According to r2SCAN, Y2Ni2Al in Immm has an electronic DOS in a window of about ±0.4 eV centered on the Fermi energy of 0.726 states/eV per atom. At the PBEsol0 level, InAl3SbAs3 in Pmm2 shows a calculated energy gap of 2.0 eV. At the PBEsol level, a neutral N interstitial in NpAl2 in Fd-3m (24-atom cell) (remark: doubtful: a reported test of magnetic order or of stability may not show what is said of it) shows a net spin magnetization integrated over the cell of 23.15 μ_B. According to TASK, Ag_Na (site 1 of 2) in weberite-type Na2Te2O7 (1 in 8) has a net spin magnetization integrated over the cell of 0.001 μ_B and a largest local magnetic moment (spin contribution) of 0.001 μ_B. According to HSE12s, Ni4Cu3 in I4/mmm has a magnetic moment per atom of 0.6 μB/atom. According to B3PW91, Si4TeS7 in P1 has a calculated energy gap of 3.5 eV. At the r2SCAN level, neutral Ga_Ag in AgGa3Al in P6_3mc (40-atom cell) (remark: doubtful) shows an electronic DOS in a window of about ±0.4 eV centered on the Fermi energy of 0.313 states/eV per atom. According to PBEsol, Ta2CuAl5 in P4/mmm has an electronic DOS in a window of about ±0.4 eV centered on the Fermi energy of 0.538 states/eV per atom. According to PBEsol+DMFT, Fe3Si in P6_3/mmc has a maximum PM-phase persistent d-shell moment of 0.971 μ_B and a maximum instantaneous local moment of a d shell of 1.952 μ_B. According to LDA, a sheet of SnZrBr6 in C2/m (2 layers) (remark: doubtful) has a direction-averaged hole mass mh (harmonic mean) of 0.278 m₀. At the PBEsol level, YMn2B2(100) in I4/mmm (6.9 Å film) shows an electronic DOS in a window of about ±0.2 eV centered on the Fermi energy of 0.905 states/eV per atom, a spin polarization around the Fermi energy of -8.17 % and a largest local magnetic moment (spin contribution) of 2.668 μ_B. At the MACE-MPA-0 (machine-learned potential) level, Fe6Ge2P in P-62m shows a bulk modulus B0 of 142 GPa. At the optB88-vdW level, Br_Se (site 2 of 5) in Hf5S3Se5Te2 in P3m1 (1 in 15) shows an electronic DOS in a window of about ±0.4 eV centered on the Fermi energy of 0.237 states/eV per atom. At the MACE-MPA-0 (machine-learned potential) level, neutral v_Pd (next to 12 Pd) in RuPd7 in Fm-3m (32-atom cell, Ru-rich) shows a defect formation enthalpy ΔHf of 1.2 eV. According to HSE06, the (001) surface of Ba5Sb4 in Cmce (4.5 Å film) has an ionization energy of 2.9 eV. At the HSE06 level, Au_Rh in ScRhGa5 in P4/mmm (1 in 4) shows a substitution energy E_sub of 2.2 eV. At the r2SCAN level, Sc6Se2Te3S in C2 shows an enthalpy of formation of -1.6 eV/atom. According to r2SCAN+SOC, NbPd2Al3(101) in P4/mmm (14.1 Å film) has a work function of 4.5 eV. According to r2SCAN, Ru_Ta (6-fold site) in Ta4AlC3 MAX phase (12.5% Ru) has a lattice constant a of 3.143 angstrom, a c of 23.72 angstrom, an avg. dopant–NN distance (6 neighbors) of 2.163 angstrom and a volumetric strain based on volume per atom of -0.672 %. According to HSE06, the (110) surface of ZrCd in P4/nmm (6.5 Å film) has a work function of 3.7 eV. According to r2SCAN, Ga3Al2P4Sb(11-20) in R3m (5.9 Å film) has a surface energy per unit area of 0.8 J/m^2. At the PBEsol level, Cr_W in WRh3 in P6_3/mmc (1 in 6) shows a substitution energy E_sub of 0.8 eV. According to PBEsol, neutral v_N (site 2 of 8) in Sc3GaAl4N8 in Cm (32-atom cell, from the pure elements) has a defect formation enthalpy ΔHf of 4.2 eV. At the PET-MAD-S 1.6 (machine-learned potential) level, Lu_Sn in D019 Ni3Sn (1 in 6) shows a substitution energy E_sub of -0.7 eV. According to HSE06, neutral v_Cu in MgCuO2 in Cmme (32-atom cell, from the pure elements) (remark: doubtful: it includes the strain energy of another functional's geometry) has a defect formation enthalpy ΔHf of 1.1 eV. According to PET-OMat-S (machine-learned potential), Ni2Cu in I4_1/amd has an atomic volume of 11 Å^3/atom. According to r2SCAN+D3(BJ), neutral v_Te (site 2 of 2) in Hf3Se4Te2 in P3m1 (36-atom cell) has an electronic DOS in a window of about ±0.4 eV centered on the Fermi energy of 0.251 states/eV per atom. According to PBEsol, BaSrPt4GeSb3 in I2_12_12_1 has an atomic volume of 22 Å^3/atom. According to HSE06, neutral v_Sc in Sc2MnTeO8 in Cmmm (24-atom cell) (remark: doubtful) has a calculated widest DOS gap near the Fermi level EF of 0.564 eV. At the MACE-MPA-0 (machine-learned potential) level, the (100) surface of CoCu in P4/nmm (5.4 Å film) shows a surface energy per unit area of 1.8 J/m^2. According to PBEsol, CuSbS2 in P-1 has a calculated widest DOS gap near the Fermi level EF of 0.740 eV and a calculated E_LUMO − E_HOMO of 0.740 eV. In the lab, CuSbS2 (Pnma) shows an optical gap of 1.5 eV (surface oxidised to antimony oxide, optical measurements). At the PBEsol level, TiGe2O6 in C222 (remark: doubtful: the cell and its end members may not have kept one structure) shows an enthalpy of mixing ΔH_mix from the P6222 end members TiO2 and GeO2 of -19.17 meV atom⁻¹.